| formula | symmetry | case | method | phonon contribution to the resistivity at 77 K from Ziman's formula with the r2SCAN functional and any spin-orbit coupling (SOC) correction [μΩ·cm] |
|---|---|---|---|---|
| Sc$_5$SbSe$_5$ | C2/m | - | the Boltzmann equation for a metal (r²SCAN, scaled by Ziman's formula, with PBEsol's spin-orbit correction) | 4.81 |
| ZrTa2N | I4/mmm | spin-orbit: if heavy | the Boltzmann equation for a metal (r²SCAN, scaled by Ziman's formula, with PBEsol's spin-orbit correction) | 3.97 |
| TiTa$_4$W$_3$ | P4/mmm | spin-orbit: if heavy | the Boltzmann equation for a metal (r²SCAN, scaled by Ziman's formula, with PBEsol's spin-orbit correction) | 3.47 |
| Ta$_4$Ru | I4/m | - | the Boltzmann equation for a metal (r²SCAN, scaled by Ziman's formula, with PBEsol's spin-orbit correction) | 2.14 |
| ScHf$_4$N$_5$ | I4/m | - | the Boltzmann equation for a metal (r²SCAN, scaled by Ziman's formula, with PBEsol's spin-orbit correction) | 1.64 |
| Zr$_3$TlO | Cmcm | - | the Boltzmann equation for a metal (r²SCAN, scaled by Ziman's formula, with PBEsol's spin-orbit correction) | 11.86 |
| Sc$_4$SbTe$_4$ | C2/m | - | the Boltzmann equation for a metal (r²SCAN, scaled by Ziman's formula, with PBEsol's spin-orbit correction) | 5.50 |
| C49 HfSi$_2$ | - | - | the Boltzmann equation for a metal (r²SCAN, scaled by Ziman's formula, with PBEsol's spin-orbit correction) | 1.94 |
| Mg$_3$TaIr$_4$ | P4/mmm | - | the Boltzmann equation for a metal (r²SCAN, scaled by Ziman's formula, with PBEsol's spin-orbit correction) | 0.86 |
| Pt$_5$Au$_4$ | I4/mmm | - | the Boltzmann equation for a metal (r²SCAN, scaled by Ziman's formula, with PBEsol's spin-orbit correction) | 2.43 |
| NiAs-type CuSn | - | - | the Boltzmann equation for a metal (r²SCAN, scaled by Ziman's formula, with PBEsol's spin-orbit correction) | 1.20 |
| La$_5$SnTe$_4$ | I4/m | - | the Boltzmann equation for a metal (r²SCAN, scaled by Ziman's formula, with PBEsol's spin-orbit correction) | 6.08 |
| Hf$_4$AlP | I422 | - | the Boltzmann equation for a metal (r²SCAN, scaled by Ziman's formula, with PBEsol's spin-orbit correction) | 5.41 |
| PtGe$_2$ | Fm$\bar{3}$m | spin-orbit: if heavy | the Boltzmann equation for a metal (r²SCAN, scaled by Ziman's formula, with PBEsol's spin-orbit correction) | 4.59 |
| Zr$_4$Ir | I4/m | - | the Boltzmann equation for a metal (r²SCAN, scaled by Ziman's formula, with PBEsol's spin-orbit correction) | 12.49 |
| CaPt2Au4 | I4/mmm | - | the Boltzmann equation for a metal (r²SCAN, scaled by Ziman's formula, with PBEsol's spin-orbit correction) | 5.15 |
| TaNi$_5$Zn$_2$ | P4/mmm | spin-orbit: if heavy | the Boltzmann equation for a metal (r²SCAN, scaled by Ziman's formula, with PBEsol's spin-orbit correction) | 7.06 |
| V8Sn | I4/mmm | - | the Boltzmann equation for a metal (r²SCAN, scaled by Ziman's formula, with PBEsol's spin-orbit correction) | 10.30 |
| Sc$_3$Ir$_3$Ge$_2$B | P$\bar{6}$2m | - | the Boltzmann equation for a metal (r²SCAN, scaled by Ziman's formula, with PBEsol's spin-orbit correction) | 5.26 |
| Ti2Re | P-3m1 | - | the Boltzmann equation for a metal (r²SCAN, scaled by Ziman's formula, with PBEsol's spin-orbit correction) | 2.95 |
| Zr$_5$As$_2$Te$_4$ | R$\bar{3}$m | - | the Boltzmann equation for a metal (r²SCAN, scaled by Ziman's formula, with PBEsol's spin-orbit correction) | 22.92 |
| δ-AuSn | P63/mmc | - | the Boltzmann equation for a metal (r²SCAN, scaled by Ziman's formula, with PBEsol's spin-orbit correction) | 2.96 |
| Ta$_4$MoC$_4$ | I4/m | - | the Boltzmann equation for a metal (r²SCAN, scaled by Ziman's formula, with PBEsol's spin-orbit correction) | 3.80 |
| Zr$_2$WSi$_2$ | P4/mbm | - | the Boltzmann equation for a metal (r²SCAN, scaled by Ziman's formula, with PBEsol's spin-orbit correction) | 7.87 |
| TaW$_7$ | Im$\bar{3}$m | spin-orbit: if heavy | the Boltzmann equation for a metal (r²SCAN, scaled by Ziman's formula, with PBEsol's spin-orbit correction) | 0.67 |